Computed values

Compound	Space group	Functional	Result
Ca3AuIn3Si2	No. 189	r2SCAN	average volume per atom 23.1 A^3/atom
Sc12MoC7	No. 148	r2SCAN	average Mo Bader charge 1.40 e; average C Bader charge -2.18 e
BaSb2Se4	No. 63	r2SCAN+rVV10	per-atom electron population of the occupied Ba(5p) states 6.0; occupied Ba 5p band centre relative to the VBM -13.12 eV; per-atom electron population of the occupied Sb(5s) states 1.9; occupied Sb 5s band centre relative to the VBM -8.57 eV; per-atom electron population of the occupied Sb(5p) states 2.4; per-atom electron population of the occupied Se(4p) states 4.8
NiTi2Te4	No. 12	r2SCAN	Fermi-level DOS including spin-orbit effects 0.48 per eV per atom
HfZr2Mn8Al	No. 156	r2SCAN	per-atom electron population of the occupied Al(3p) states 2.7; occupied Al 3p band centre relative to E_F -3.02 eV
Hf6InSn	P4/mmm	r2SCAN	formation energy from the elements -0.22 eV/atom
Cs2HfI2Br4	No. 139	r2SCAN+rVV10	ab-plane effective electron mass 2.0 m_e; electron effective mass along c 0.91 m_e
Cr4GaSnN2	No. 187	r2SCAN	largest sphere-integrated spin magnetisation 2.65 Bohr magnetons; E(best non-AM order) − E(best AM order) -18 meV per magnetic atom